DFT results

formula & system & functional & remark & result \\
\hline
hydroxylated α-cristobalite SiO$_{2}$(101) (single silanols, 4.9 OH/nm²) & reaction O-SiMe2(OMe)* + H2O → O-SiMe2(OH)* + MeOH (co-reactant's ligand exchange; following O-H* + SiMe2(OMe)2 → O-SiMe2(OMe)* + MeOH; the grafted Si is bonded to one O of the surface), 1.63 nm² cell & RPBE//r2SCAN+rVV10 & r2SCAN+rVV10 missed its lab check on barriers; a higher saddle may lie on the way & E$_{a}$ (from the adsorbed state) 1.62 eV; energy of the activated complex with the isolated reactants taken as zero 1.20 eV; reverse barrier height measured from the adsorbed product state 1.62 eV \\
otherwise H-covered Si(110) & reaction F* + H* → HF(g) (recombinative desorption) at two top atoms that face each other across a trough (Si-F and Si-H), 1.25 nm² cell & rev-vdW-DF2//r2SCAN+rVV10 & r2SCAN+rVV10 missed its lab check on barriers; a spin crossing wasn't calculated; no saddle was found & activation barrier 3.22 eV; overall activation energy, largest rise from any state to a later one, with desorption included 3.22 eV \\
hydroxylated m-HfO$_{2}$(-111) with 2.3 terminal and 2.3 bridging OH per nm² & reaction O-H* + GeI4 → O-GeI3* + HI (first ligand exchange), 1.31 nm² cell & r2SCAN+rVV10 & this method missed its lab check on barriers; the saddle may be that of another motion & E$_{a}$, measured from an intermediate 0.37 eV; energy of the activated complex with the isolated reactants taken as zero -0.71 eV; E$_{a}$,rev from an intermediate 0.48 eV; overall activation energy (maximum energy increase from any state to any later state, including desorption) 0.84 eV \\
clean (111) surface of germanium in its 2×2 adatom reconstruction & reaction SiH3CH3(g) → SiH3* + CH3* (dissociative adsorption; SiH3 goes to the Ge rest atom and CH3 to the Ge adatom) at an adatom and the nearest rest atom (bare Ge and bare Ge), 1.66 nm² cell & HSE06-D3(BJ)//r2SCAN+rVV10 & r2SCAN+rVV10 missed its lab check on barriers & activation barrier from the adsorbed state 1.62 eV; ΔE‡ measured from the infinitely separated reactants 1.16 eV; activation energy for the back reaction 2.25 eV; ΔE‡_overall, largest rise from any state to a subsequent one 1.62 eV \\
amorphous Si3N4 with 4.3 NH2 and 4.3 NH per nm² & etch step (*N)3Si(NH2) + HF(g) → (*N)3SiF + NH3(g) (HF replacing NH2, with a neighbouring group of the surface as the proton's relay), at the Si that starts bonded to N at 1.72, N at 1.75, N at 1.77 and N at 1.77 Å, whose 1.72 Å bond breaks, 1.16 nm² cell & HSE06-D3(BJ)//r2SCAN+rVV10 with a ωB97M-V cluster correction & r2SCAN+rVV10 missed its lab check on barriers; its edge-sharing tetrahedra may be unusually reactive; one patch of a glass that a learned potential made; one site of one small amorphous model; the surface is metastable, as it has a lower form & energy barrier from the adsorbed reactants to the transition state 1.34 eV; transition-state energy minus the sum of the isolated reactant energies 0.47 eV; activation energy of the reverse reaction starting from the adsorbed products 1.70 eV; overall activation energy (maximum energy rise from any state to any later state, desorption included) 1.34 eV \\
hydroxylated α-phase Al$_{2}$O$_{3}$(0001) at 15.3 bridging OH per nm² & reaction O-WF5* + H2O → O-WF4(OH)* + HF (co-reactant's ligand exchange; following O-H* + WF6 → O-WF5* + HF; the grafted W is bonded to one O of the surface), 1.37 nm² cell & RPBE//r2SCAN+rVV10 & r2SCAN+rVV10 missed its lab check on barriers & E$_{a}$ (from the adsorbed state) 1.14 eV; energy of the activated complex with the isolated reactants taken as zero 0.86 eV \\